Calculated properties

We ran PBE0-D3(BJ)//ωB97X-D3(BJ) on gaseous Al(acac)2⁻ (singlet, anion of: bis(acetylacetonato)aluminium) (remark: a ground state's spin is unsure) and found that its electronic energy of the triplet relative to the singlet is 0.02 eV.
When gaseous LaI2⁻ (singlet, anion of: lanthanum diiodide) is calculated with B2GP-PLYP-D3(BJ)//ωB97X-D3(BJ), the electronic energy of the triplet relative to the singlet is 0.26 eV.
When gaseous MoBr2(CO)3 (name: dibromotricarbonylmolybdenum) is calculated with PBE0-D3(BJ)//ωB97X-D3(BJ) (remark: a ground state's spin is unsure), the electronic energy of the triplet relative to the singlet is 0.08 eV.
When gaseous MnO3⁻ (singlet, anion of: manganese trioxide) is calculated with r2SCAN-D4//ωB97X-D3(BJ), the electronic energy of the triplet relative to the singlet is 0.25 eV.
When gaseous IrOF4⁺ (singlet, cation of: tetrafluorooxoiridium) is calculated with ωB97M-V//ωB97X-D3(BJ), the electronic energy of the triplet relative to the singlet is 0.57 eV.
When gaseous Y(EtCp)2⁻ (singlet, anion of: bis(ethylcyclopentadienyl)yttrium) is calculated with PBE0-D3(BJ)//ωB97X-D3(BJ), the electronic energy of the triplet relative to the singlet is 0.05 eV.
When gaseous PtCl3⁺ (singlet, cation of: platinum trichloride) is calculated with ωB97M-V//ωB97X-D3(BJ), the electronic energy of the triplet relative to the singlet is 0.21 eV.
We ran B2GP-PLYP-D3(BJ)//ωB97X-D3(BJ) on gaseous Mo(OMe)3⁺ (singlet, cation of: trimethoxomolybdenum) (remark: a ground state's spin is unsure) and found that its electronic energy of the triplet relative to the singlet is 0.20 eV.
When gaseous IrMeF⁻ (singlet, rearranged, anion of: fluoro(methyl)iridium) is calculated with r2SCAN-D4//ωB97X-D3(BJ) (remark: a ground state's spin is unsure), the electronic energy of the triplet relative to the singlet is 0.22 eV.
When gaseous ZrCp2Cl⁻ (singlet, anion of: chlorobis(cyclopentadienyl)zirconium) is calculated with ωB97M-V//ωB97X-D3(BJ) (remark: a ground state's spin is unsure), the electronic energy of the triplet relative to the singlet is 0.08 eV.
We ran PBE0-D3(BJ)//ωB97X-D3(BJ) on gaseous Ta(NtBu)(NEtMe) (name: (tert-butylimido)(ethylmethylamido)tantalum) and found that its electronic energy of the triplet relative to the singlet is 0.34 eV.
We ran ωB97M-V//ωB97X-D3(BJ) on gaseous PdBr2 (name: palladium dibromide) and found that its electronic energy of the triplet relative to the singlet is 0.15 eV.